Relaxed structures from a DFT study of interstitial H near the interface of Al2SiO5 on GaN(0001)

They can include metastable forms and reference structures, such as a clean host or a free molecule. Learned potentials proposed many of the starting structures, and made any amorphous part.

A periodic cell (Al30Ga75H5N75O76Si15, charge +1), relaxed in r2SCAN:
276
Lattice="11.4785 0 0 -0.4415 11.47 0 0.5053 -0.5656 23.5528" pbc="T T T"
N 3.57 0.922 0.022
N 7.218 8.595 0.029
N 0.974 10.132 0.036
N 0.451 1.667 0.059
N 2.669 3.97 0.062
N 8.05 5.553 0.078
N 10.277 7.853 0.072
N 9.365 10.868 0.07
Ga 8.441 0.724 0.504
Ga 5.37 1.493 0.498
Ga 10.665 3.011 0.642
Ga 7.547 3.731 0.553
Ga 4.483 4.518 0.576
Ga 1.388 5.274 0.645
Ga 9.852 5.992 0.618
Ga 6.667 6.819 0.618
Ga 3.635 7.535 0.566
Ga 5.832 9.829 0.558
Ga 2.808 10.558 0.602
Ga 2.23 2.196 0.684
Ga 0.579 8.331 0.679
Ga 8.907 9.084 0.728
Ga -0.354 11.386 0.724
N 8.46 0.685 2.478
N 5.386 1.443 2.473
N 7.584 3.738 2.513
N 4.495 4.499 2.542
N 3.606 7.559 2.538
N 5.834 9.877 2.519
N 2.282 2.193 2.605
N 10.678 2.982 2.584
N 1.413 5.292 2.582
N 9.814 6.037 2.565
N 6.705 6.807 2.571
N 0.554 8.331 2.594
N 8.934 9.097 2.635
N 2.746 10.615 2.551
N -0.356 11.376 2.632
Ga 6.704 0.184 3.169
Ga 3.635 0.925 3.197
Ga 0.517 1.702 3.249
Ga 8.899 2.467 3.175
Ga 5.819 3.227 3.162
Ga 2.741 3.994 3.2
Ga 11.128 4.764 3.223
Ga 8.031 5.524 3.181
Ga 4.936 6.282 3.181
Ga 1.875 7.057 3.243
Ga 10.261 7.814 3.236
Ga 7.141 8.589 3.207
Ga 4.071 9.341 3.186
Ga 0.994 10.117 3.245
Ga 9.339 10.896 3.23
N 6.715 0.179 5.128
N 8.919 2.462 5.127
N 5.827 3.23 5.117
N 8.043 5.524 5.135
N 4.941 6.288 5.133
N 4.067 9.349 5.142
N 3.626 0.929 5.151
N 0.533 1.694 5.191
N 2.738 3.987 5.152
N 11.138 4.758 5.161
N 1.865 7.06 5.181
N 10.264 7.827 5.176
N 7.151 8.591 5.155
N 0.984 10.12 5.185
N 9.36 10.888 5.17
Ga 11.569 -0.091 5.833
Ga 8.478 0.688 5.794
Ga 5.388 1.453 5.776
Ga 2.306 2.207 5.811
Ga 10.681 2.974 5.79
Ga 7.593 3.735 5.765
Ga 4.506 4.507 5.775
Ga 1.427 5.269 5.8
Ga 9.812 6.035 5.78
Ga 6.704 6.797 5.77
Ga 3.64 7.566 5.801
Ga 0.551 8.34 5.832
Ga 8.92 9.097 5.798
Ga 5.825 9.865 5.792
Ga 2.752 10.618 5.823
N 8.497 0.685 7.742
N 5.384 1.461 7.722
N 10.696 2.974 7.737
N 7.602 3.731 7.717
N 4.503 4.509 7.725
N 1.435 5.273 7.744
N 9.831 6.037 7.72
N 6.705 6.795 7.718
N 3.646 7.563 7.744
N 8.931 9.091 7.748
N 5.825 9.866 7.744
N 11.567 -0.098 7.796
N 2.305 2.201 7.778
N 0.569 8.356 7.782
N 2.749 10.614 7.785
Ga 6.717 0.194 8.344
Ga 8.052 5.531 8.31
Ga 3.643 0.922 8.406
Ga 0.523 1.695 8.395
Ga 8.935 2.472 8.374
Ga 5.824 3.246 8.361
Ga 2.752 4.002 8.391
Ga 11.151 4.757 8.358
Ga 4.946 6.28 8.4
Ga 1.891 7.056 8.393
Ga 10.275 7.822 8.368
Ga 7.156 8.577 8.362
Ga 4.069 9.326 8.432
Ga 9.349 10.864 8.426
Ga 0.992 10.137 8.474
N 8.079 5.545 10.237
N 6.716 0.222 10.268
N 8.952 2.487 10.336
N 5.821 3.263 10.309
N 11.171 4.751 10.309
N 1.904 7.052 10.326
N 10.315 7.811 10.306
N 7.15 8.564 10.3
N 3.648 0.917 10.374
N 0.509 1.69 10.36
N 2.745 4.002 10.361
N 4.945 6.259 10.358
N 4.072 9.299 10.389
N 9.316 10.851 10.407
N 0.988 10.17 10.491
Ga 5.413 1.464 10.933
Ga 2.295 2.201 10.882
Ga 7.604 3.793 10.855
Ga 9.836 6.037 10.855
Ga 6.724 6.776 10.891
Ga 0.59 8.321 10.945
Ga 5.851 9.879 10.891
Ga 11.493 -0.068 11.047
Ga 8.446 0.708 10.959
Ga 10.703 3.003 10.977
Ga 4.506 4.507 11.033
Ga 1.436 5.297 10.954
Ga 8.914 9.013 11.009
Ga 3.648 7.519 11.115
Ga 2.822 10.601 11.116
H 9.025 8.642 12.489
O 6.035 10.32 12.604
O 2.26 2.068 12.749
O 7.587 3.83 12.707
O 9.804 5.672 12.704
O 6.853 6.408 12.68
O 8.365 1.077 12.83
O 5.476 1.813 12.8
O 0.996 8.198 12.757
O 11.108 0.367 12.905
O 11.118 3.155 12.885
O 4.172 4.167 12.904
O 1.192 5.46 12.858
O 3.59 7.076 12.9
O 3.326 10.545 12.89
Al 7.136 2.256 13.408
Al 0.633 1.775 13.51
Al 11.152 4.831 13.488
Al 8.205 5.428 13.508
Al 3.889 2.248 13.584
Al 2.163 6.659 13.779
Al 9.529 0.184 13.88
O 8.17 10.092 14.018
Si 6.483 10.074 14.091
Si 0.589 8.838 14.184
Al 6.372 7.054 14.281
Si 4.297 4.779 14.432
Si 2.896 10.841 14.396
O 10.531 8.886 14.49
O 1.371 10.22 14.46
O 8.149 7.038 14.617
O 5.965 8.658 14.649
O 3.5 0.944 14.717
Al 8.866 8.631 14.841
O 8.768 4.492 14.898
O 5.566 5.622 14.852
O 6.513 -0.275 15.147
O 7.185 2.395 15.082
O 4.151 3.258 15.113
O 2.942 5.48 15.089
O 1.196 7.554 15.082
O 0.819 1.736 15.18
O 11.205 5.265 15.266
O 9.755 0.759 15.462
O 3.585 10.298 15.849
Si 9.781 4.777 16.045
Al 0.117 6.777 16.411
O 8.657 9.207 16.428
Al 1.115 0.943 16.619
Si 6.747 2.44 16.572
Al 5.228 11.06 16.641
Al 3.788 2.312 16.652
O 5.402 1.486 16.831
O 10.08 3.414 16.928
Al 2.719 4.964 16.92
O 0.8 10.669 16.896
Al 9.52 1.341 17.012
O 1.622 3.561 17.014
O 9.734 6.141 16.973
O 6.606 3.887 17.216
O 2.749 1.036 17.327
O 1.5 6.219 17.407
O 11.202 8.187 17.379
Al 2.69 10.695 17.39
O 7.827 1.62 17.549
O 3.98 3.829 17.683
O 3.949 6.595 17.65
O 6.748 6.803 17.718
O 6.556 10.117 17.749
Al 11.641 3.283 17.822
Si 8.172 9.695 17.83
O 11.302 1.42 17.927
Si 0.413 9.478 17.935
O 9.391 -0.288 18.227
Al 8.458 6.762 18.215
O 2.053 9.088 18.174
O 4.244 10.816 18.212
Al 2.518 7.378 18.299
Si 5.36 6.892 18.5
Al 5.522 4.051 18.565
O 8.469 8.456 18.845
O 4.948 8.297 19.24
Al 5.462 10.058 19.211
O 11.268 10.197 19.208
Al 10.756 0.144 19.267
O 11.293 4.136 19.311
O 8.804 5.35 19.288
Al 7.523 1.721 19.394
O 9.134 2.574 19.508
O 5.379 5.568 19.516
O 6.169 2.797 19.623
Si 9.694 4.123 19.728
O 7.103 0.056 19.954
O 1.993 7.039 19.998
H 1.211 7.606 20.155
O 10.66 0.905 20.911
O 5.341 10.01 21.071
O 2.317 4.73 21.22
O 1.72 -0.367 21.303
O 7.622 1.948 21.349
O 1.388 2.569 21.291
O 9.394 7.285 21.305
O 6.323 7.479 21.328
O 2.898 9.024 21.336
O 8.029 9.831 21.343
O 4.579 2.603 21.403
O 10.043 3.858 21.356
O 3.988 6.675 21.411
O 0.281 8.595 21.386
Al 9.395 2.147 21.546
Si 6.209 2.921 21.512
Al 0.421 4.216 21.506
O 6.671 4.464 21.483
Al 5.635 5.856 21.48
O 0.357 6.067 21.478
Al 4.593 8.432 21.529
Si 6.749 10.79 21.478
Si 2.379 6.321 21.572
Al 7.91 8.114 21.686
Al 0.804 0.997 21.766
Al 3.023 3.204 21.772
Si 1.519 9.613 21.834
Si 10.86 7.317 21.896
H 4.033 0.362 22.555
H 8.523 4.991 22.611
H 9.858 10.235 22.603
N 7.163 -0.35 23.249
N 9.443 1.931 23.433
N 6.288 2.692 23.413
N 2.311 6.513 23.382
N 11.675 4.177 23.48
N 5.44 5.718 23.496
N 4.606 8.73 23.481

A periodic cell (Al30Ga75H5N75O76Si15, charge +1), relaxed in r2SCAN:
276
Lattice="11.4785 0 0 -0.4415 11.47 0 0.5053 -0.5656 23.5528" pbc="T T T"
N 3.587 0.932 0.028
N 7.236 8.599 0.023
N 1.013 10.145 0.037
N 0.462 1.675 0.058
N 2.679 3.979 0.055
N 8.063 5.556 0.073
N 10.294 7.849 0.053
N 9.385 10.872 0.069
Ga 8.458 0.728 0.501
Ga 5.386 1.499 0.502
Ga 3.638 7.536 0.55
Ga 10.674 3.019 0.639
Ga 7.559 3.736 0.552
Ga 4.494 4.521 0.579
Ga 1.396 5.281 0.643
Ga 9.865 6.002 0.61
Ga 6.685 6.824 0.62
Ga 5.847 9.831 0.553
Ga 2.833 10.573 0.618
Ga 2.242 2.205 0.683
Ga 0.588 8.333 0.671
Ga 8.929 9.083 0.718
Ga -0.337 11.395 0.726
N 8.471 0.687 2.476
N 5.396 1.446 2.476
N 7.594 3.741 2.512
N 4.503 4.5 2.544
N 3.614 7.564 2.53
N 5.844 9.877 2.514
N 2.292 2.197 2.604
N 10.686 2.986 2.582
N 1.421 5.295 2.58
N 9.824 6.041 2.56
N 6.717 6.81 2.572
N 0.563 8.336 2.588
N 8.946 9.098 2.628
N 2.76 10.62 2.559
N -0.344 11.379 2.633
Ga 6.714 0.185 3.167
Ga 3.645 0.932 3.201
Ga 0.527 1.707 3.249
Ga 8.907 2.469 3.173
Ga 5.829 3.231 3.163
Ga 2.748 3.998 3.202
Ga 11.136 4.768 3.222
Ga 8.042 5.527 3.18
Ga 4.944 6.287 3.176
Ga 1.884 7.061 3.239
Ga 10.271 7.816 3.233
Ga 7.154 8.591 3.204
Ga 4.083 9.34 3.186
Ga 1.004 10.118 3.246
Ga 9.349 10.896 3.227
N 6.721 0.179 5.126
N 8.924 2.462 5.126
N 5.833 3.23 5.119
N 8.049 5.524 5.135
N 4.946 6.289 5.13
N 4.074 9.349 5.142
N 3.631 0.93 5.154
N 0.538 1.694 5.19
N 2.743 3.988 5.153
N 11.143 4.758 5.161
N 1.87 7.061 5.178
N 10.27 7.827 5.174
N 7.158 8.592 5.152
N 0.99 10.12 5.185
N 9.367 10.888 5.167
Ga 11.574 -0.091 5.832
Ga 8.483 0.688 5.793
Ga 5.394 1.454 5.777
Ga 2.311 2.208 5.814
Ga 10.687 2.975 5.79
Ga 7.598 3.736 5.765
Ga 4.511 4.508 5.774
Ga 1.432 5.27 5.8
Ga 9.817 6.036 5.78
Ga 6.709 6.798 5.768
Ga 3.645 7.566 5.801
Ga 0.557 8.34 5.832
Ga 8.926 9.097 5.797
Ga 5.832 9.864 5.792
Ga 2.758 10.617 5.824
N 8.499 0.683 7.741
N 5.385 1.458 7.723
N 10.698 2.972 7.738
N 7.603 3.729 7.717
N 4.504 4.508 7.725
N 1.437 5.272 7.745
N 9.832 6.035 7.721
N 6.706 6.793 7.717
N 3.646 7.56 7.744
N 8.933 9.088 7.748
N 5.827 9.864 7.744
N 11.569 -0.101 7.795
N 2.306 2.2 7.779
N 0.57 8.353 7.783
N 2.75 10.611 7.786
Ga 6.718 0.192 8.344
Ga 8.052 5.53 8.31
Ga 3.644 0.919 8.408
Ga 0.524 1.692 8.396
Ga 8.936 2.47 8.374
Ga 5.824 3.244 8.361
Ga 2.754 4 8.393
Ga 11.152 4.755 8.36
Ga 4.946 6.277 8.401
Ga 1.892 7.054 8.396
Ga 10.277 7.819 8.369
Ga 7.158 8.575 8.362
Ga 4.071 9.323 8.432
Ga 9.35 10.862 8.425
Ga 0.993 10.133 8.475
N 8.075 5.541 10.237
N 6.714 0.219 10.268
N 8.949 2.483 10.335
N 5.817 3.259 10.309
N 11.168 4.747 10.311
N 1.901 7.048 10.331
N 10.312 7.806 10.308
N 7.149 8.561 10.302
N 3.643 0.911 10.377
N 0.506 1.685 10.361
N 2.742 3.997 10.363
N 4.941 6.254 10.36
N 4.071 9.293 10.389
N 9.312 10.848 10.405
N 0.984 10.162 10.494
Ga 5.408 1.46 10.935
Ga 2.291 2.196 10.884
Ga 7.6 3.788 10.854
Ga 9.832 6.032 10.857
Ga 6.72 6.771 10.89
Ga 5.849 9.875 10.894
Ga 11.489 -0.073 11.047
Ga 8.443 0.705 10.959
Ga 10.7 2.998 10.977
Ga 4.503 4.502 11.039
Ga 1.434 5.292 10.958
Ga 0.587 8.315 10.953
Ga 8.913 9.01 11.009
Ga 3.645 7.515 11.119
Ga 2.82 10.592 11.117
H 9.029 8.648 12.491
O 6.022 10.325 12.607
O 7.575 3.822 12.705
O 9.791 5.663 12.706
O 6.838 6.399 12.679
O 8.354 1.073 12.83
O 5.464 1.806 12.801
O 2.248 2.063 12.751
O 0.98 8.179 12.77
O 11.095 0.357 12.904
O 11.108 3.146 12.886
O 4.162 4.157 12.91
O 1.184 5.449 12.862
O 3.579 7.067 12.903
O 3.31 10.503 12.891
Al 7.122 2.25 13.409
Al 0.621 1.764 13.51
Al 11.141 4.822 13.487
Al 8.19 5.421 13.507
Al 3.877 2.235 13.591
Al 2.15 6.654 13.783
Al 9.515 0.176 13.879
O 8.155 10.083 14.021
Si 6.466 10.069 14.094
Si 0.572 8.822 14.198
Al 6.353 7.044 14.279
Si 4.282 4.766 14.439
Si 2.882 10.819 14.395
O 10.514 8.865 14.504
O 1.353 10.205 14.466
O 8.13 7.028 14.617
O 5.95 8.649 14.642
O 3.484 0.92 14.702
Al 8.845 8.621 14.846
O 8.742 4.478 14.896
O 5.552 5.609 14.854
O 7.152 2.389 15.084
O 4.123 3.247 15.124
O 2.931 5.478 15.096
O 1.177 7.538 15.099
O 6.496 -0.283 15.153
O 0.798 1.71 15.181
O 11.183 5.251 15.266
O 9.734 0.748 15.462
O 3.571 10.282 15.849
Si 9.756 4.763 16.04
Al 0.079 6.76 16.417
O 8.637 9.192 16.434
Al 1.095 0.899 16.61
Si 6.718 2.436 16.576
Al 5.203 11.06 16.643
Al 3.74 2.322 16.682
O 5.369 1.488 16.84
O 10.074 3.398 16.913
Al 2.714 4.957 16.921
O 0.776 10.633 16.904
Al 9.504 1.34 17.009
O 1.653 3.516 16.992
O 9.702 6.13 16.964
O 6.594 3.886 17.22
O 2.727 1.005 17.323
O 1.445 6.156 17.423
O 11.188 8.162 17.406
Al 2.673 10.664 17.39
O 7.808 1.617 17.546
O 3.974 3.84 17.703
O 3.901 6.618 17.668
O 6.703 6.797 17.741
Al 11.65 3.265 17.788
Si 8.155 9.689 17.835
O 6.541 10.115 17.754
O 11.293 1.407 17.916
Si 0.398 9.453 17.965
O 9.379 -0.295 18.229
Al 8.424 6.752 18.215
O 2.04 9.065 18.182
O 4.226 10.802 18.217
Al 2.418 7.327 18.318
Si 5.312 6.899 18.523
Al 5.52 4.062 18.577
O 8.444 8.446 18.849
Al 5.456 10.067 19.218
O 11.261 10.197 19.227
Al 10.747 0.143 19.264
O 11.294 4.129 19.269
O 8.792 5.336 19.277
O 4.953 8.302 19.299
Al 7.521 1.724 19.392
O 9.138 2.566 19.501
O 5.34 5.572 19.539
O 6.172 2.804 19.628
Si 9.703 4.118 19.704
O 7.1 0.059 19.954
O 2.129 7.152 20.052
H 2.455 8.13 20.424
O 10.666 0.908 20.909
O 5.34 10.028 21.087
O 2.343 4.725 21.183
O 1.759 -0.33 21.307
O 7.63 1.949 21.348
O 1.391 2.581 21.29
O 10.062 3.863 21.334
O 9.422 7.28 21.288
O 6.348 7.474 21.338
O 2.878 9.043 21.252
O 8.033 9.835 21.337
O 4.588 2.584 21.409
O 0.248 8.672 21.446
Al 9.404 2.154 21.538
Si 6.215 2.919 21.514
Al 0.431 4.223 21.503
O 6.672 4.464 21.485
Al 5.639 5.856 21.499
O 0.408 6.084 21.45
Si 2.37 6.307 21.55
O 4.006 6.693 21.489
Al 4.653 8.425 21.527
Si 6.758 10.798 21.481
Al 7.941 8.113 21.675
Al 0.806 1.013 21.765
Al 3.035 3.204 21.765
Si 1.494 9.649 21.846
Si 10.897 7.335 21.865
H 4.051 0.376 22.56
H 8.535 4.997 22.607
H 9.885 10.237 22.603
N 7.178 -0.345 23.251
N 9.455 1.937 23.427
N 6.299 2.695 23.415
N 2.312 6.511 23.376
N 11.685 4.183 23.471
N 5.459 5.72 23.511
N 4.611 8.741 23.469

A periodic cell (Al30Ga75H5N75O76Si15, net moment 1 μB), relaxed in r2SCAN:
276
Lattice="11.4785 0 0 -0.4415 11.47 0 0.5053 -0.5656 23.5528" pbc="T T T"
N 3.588 0.924 0.032
N 7.237 8.606 0.045
N 0.996 10.139 0.042
N 0.469 1.665 0.062
N 2.697 3.962 0.096
N 8.076 5.554 0.079
N 10.283 7.85 0.069
N 9.382 10.873 0.078
Ga 8.459 0.727 0.499
Ga 5.386 1.495 0.499
Ga 7.572 3.734 0.549
Ga 3.642 7.536 0.543
Ga 4.51 4.516 0.586
Ga 1.42 5.299 0.637
Ga 9.875 6.009 0.618
Ga 6.695 6.827 0.625
Ga 5.849 9.834 0.565
Ga 2.82 10.554 0.593
Ga 2.244 2.191 0.695
Ga 10.685 3.004 0.652
Ga 0.585 8.337 0.664
Ga 8.935 9.083 0.725
Ga -0.331 11.381 0.72
N 8.473 0.689 2.481
N 5.398 1.445 2.48
N 7.6 3.741 2.517
N 3.619 7.561 2.537
N 5.848 9.88 2.53
N 2.294 2.191 2.619
N 10.691 2.979 2.597
N 4.512 4.498 2.556
N 1.429 5.296 2.587
N 9.827 6.04 2.574
N 6.724 6.81 2.583
N 0.563 8.334 2.595
N 8.948 9.1 2.641
N 2.759 10.617 2.556
N -0.344 11.378 2.637
Ga 6.717 0.187 3.17
Ga 3.647 0.924 3.198
Ga 8.911 2.468 3.176
Ga 5.835 3.228 3.164
Ga 2.753 3.997 3.198
Ga 11.144 4.767 3.218
Ga 8.046 5.526 3.184
Ga 4.948 6.288 3.175
Ga 1.887 7.063 3.237
Ga 10.275 7.817 3.235
Ga 7.157 8.593 3.207
Ga 4.082 9.34 3.179
Ga 1.006 10.116 3.239
Ga 9.352 10.898 3.227
Ga 0.53 1.7 3.254
N 6.723 0.182 5.133
N 8.926 2.463 5.133
N 5.836 3.23 5.124
N 8.05 5.524 5.142
N 4.949 6.29 5.134
N 4.074 9.351 5.144
N 3.634 0.93 5.157
N 0.54 1.695 5.199
N 2.745 3.988 5.156
N 11.146 4.759 5.163
N 1.872 7.062 5.182
N 10.271 7.829 5.181
N 7.159 8.593 5.159
N 0.991 10.121 5.187
N 9.367 10.891 5.172
Ga 11.576 -0.09 5.832
Ga 8.485 0.69 5.795
Ga 5.395 1.455 5.779
Ga 2.314 2.208 5.813
Ga 10.689 2.977 5.79
Ga 7.6 3.736 5.767
Ga 4.513 4.51 5.773
Ga 1.435 5.271 5.797
Ga 9.82 6.036 5.779
Ga 6.71 6.799 5.769
Ga 3.647 7.568 5.798
Ga 0.559 8.342 5.83
Ga 8.927 9.099 5.796
Ga 5.832 9.866 5.79
Ga 2.759 10.618 5.821
N 8.499 0.686 7.744
N 5.384 1.461 7.726
N 10.698 2.977 7.74
N 7.603 3.732 7.721
N 4.504 4.511 7.726
N 1.438 5.274 7.745
N 9.833 6.037 7.721
N 6.706 6.797 7.72
N 3.647 7.563 7.744
N 8.932 9.093 7.749
N 5.827 9.868 7.744
N 11.568 -0.097 7.797
N 2.307 2.203 7.783
N 0.57 8.357 7.782
N 2.751 10.614 7.785
Ga 6.718 0.195 8.344
Ga 8.053 5.533 8.309
Ga 3.643 0.921 8.411
Ga 0.524 1.696 8.395
Ga 8.938 2.473 8.375
Ga 5.823 3.248 8.362
Ga 2.754 4.004 8.394
Ga 11.154 4.759 8.361
Ga 4.945 6.281 8.402
Ga 1.892 7.057 8.393
Ga 10.275 7.823 8.363
Ga 7.156 8.579 8.362
Ga 4.071 9.326 8.429
Ga 9.351 10.865 8.427
Ga 0.993 10.138 8.472
N 8.075 5.547 10.236
N 6.713 0.224 10.267
N 8.95 2.489 10.336
N 5.815 3.264 10.309
N 11.169 4.754 10.313
N 1.898 7.053 10.326
N 10.307 7.811 10.3
N 7.145 8.567 10.303
N 3.641 0.914 10.381
N 0.504 1.691 10.36
N 2.742 4.004 10.364
N 4.938 6.26 10.362
N 4.07 9.297 10.383
N 9.311 10.853 10.407
N 0.982 10.171 10.486
Ga 5.406 1.464 10.934
Ga 2.289 2.203 10.886
Ga 7.598 3.793 10.851
Ga 9.832 6.039 10.855
Ga 6.718 6.777 10.89
Ga 0.581 8.322 10.941
Ga 5.845 9.882 10.896
Ga 11.489 -0.067 11.049
Ga 8.441 0.71 10.961
Ga 10.7 3.004 10.98
Ga 4.502 4.507 11.046
Ga 1.435 5.301 10.964
Ga 8.911 9.014 11.009
Ga 3.639 7.522 11.12
Ga 2.817 10.591 11.118
H 9.025 8.643 12.486
O 6.012 10.346 12.606
O 2.239 2.08 12.749
O 7.572 3.828 12.7
O 9.793 5.672 12.701
O 6.839 6.404 12.676
O 0.952 8.196 12.746
O 8.353 1.081 12.83
O 5.46 1.812 12.796
O 11.092 0.368 12.903
O 11.106 3.155 12.888
O 4.162 4.165 12.913
O 1.188 5.455 12.868
O 3.569 7.081 12.901
O 3.309 10.456 12.886
Al 7.117 2.257 13.407
Al 0.618 1.773 13.517
Al 11.141 4.832 13.49
Al 8.19 5.427 13.504
Al 3.872 2.232 13.595
Al 2.166 6.64 13.81
Al 9.51 0.176 13.881
O 8.143 10.087 14.007
Si 6.455 10.075 14.093
Si 0.556 8.825 14.179
Al 6.353 7.041 14.282
O 1.339 10.209 14.447
Si 2.877 10.798 14.385
Si 4.286 4.758 14.451
O 10.499 8.888 14.485
O 8.13 7.034 14.615
O 5.939 8.648 14.623
O 3.47 0.899 14.663
O 5.569 5.594 14.849
Al 8.839 8.63 14.848
O 8.75 4.477 14.878
O 7.135 2.39 15.079
O 4.112 3.238 15.119
O 2.957 5.499 15.11
O 1.159 7.541 15.074
O 6.483 -0.285 15.157
O 0.793 1.721 15.189
O 11.187 5.251 15.266
O 9.735 0.743 15.462
O 3.561 10.273 15.844
Si 9.757 4.754 16.032
Al 0.089 6.765 16.424
O 8.617 9.226 16.419
Al 1.08 0.838 16.583
Si 6.701 2.431 16.575
Al 5.627 -0.388 16.65
Al 3.67 2.369 16.711
O 5.336 1.508 16.835
O 10.102 3.363 16.852
O 0.77 10.589 16.884
Al 9.507 1.361 17.005
O 1.759 3.511 16.964
Al 2.772 5.033 16.997
O 9.689 6.11 16.961
O 6.648 3.884 17.223
O 2.709 0.981 17.303
O 1.455 6.201 17.402
O 11.149 8.163 17.391
Al 2.663 10.634 17.394
O 7.794 1.596 17.53
Al 11.707 3.25 17.707
O 4.054 3.865 17.69
O 3.887 6.612 17.698
O 6.704 6.78 17.733
Si 8.149 9.698 17.834
O 6.535 10.129 17.759
O 11.312 1.393 17.887
Si 0.392 9.428 17.971
O 9.375 -0.288 18.233
Al 8.426 6.734 18.229
O 2.025 9.053 18.194
O 4.217 10.803 18.215
Si 5.315 6.897 18.526
Al 2.403 7.319 18.453
Al 5.582 4.079 18.582
O 8.441 8.442 18.828
H 2.466 4.63 19.118
O 11.301 4.115 19.157
Al 5.447 10.062 19.22
O 11.25 10.193 19.216
Al 10.754 0.146 19.257
O 8.811 5.312 19.282
O 4.969 8.303 19.285
Al 7.542 1.72 19.385
O 9.16 2.544 19.46
O 5.378 5.575 19.547
O 6.201 2.81 19.635
Si 9.751 4.094 19.669
O 7.096 0.072 19.961
O 2.059 6.961 20.063
O 10.684 0.899 20.907
O 5.351 10.024 21.085
O 1.75 -0.37 21.303
O 7.66 1.962 21.347
O 1.415 2.572 21.311
O 10.119 3.815 21.297
O 9.388 7.3 21.302
O 6.356 7.489 21.345
O 8.042 9.853 21.345
O 4.608 2.616 21.415
O 2.322 4.732 21.355
O 2.927 9.036 21.365
Al 9.434 2.14 21.536
Si 6.241 2.93 21.513
O 6.702 4.472 21.498
Al 5.671 5.867 21.505
O 0.275 6.023 21.477
Si 2.42 6.365 21.512
O 4.054 6.677 21.503
Al 4.611 8.433 21.527
O 0.231 8.649 21.457
Si 6.757 10.802 21.48
Al 0.454 4.235 21.592
Al 7.93 8.136 21.696
Al 0.832 0.992 21.76
Al 3.049 3.202 21.805
Si 1.52 9.592 21.819
Si 10.871 7.317 21.864
H 4.042 0.359 22.564
H 8.545 5.003 22.611
H 9.893 10.229 22.612
N 7.179 -0.342 23.255
N 9.468 1.934 23.432
N 6.315 2.691 23.42
N 2.316 6.53 23.38
N 11.692 4.171 23.526
N 5.475 5.714 23.53
N 4.632 8.737 23.495
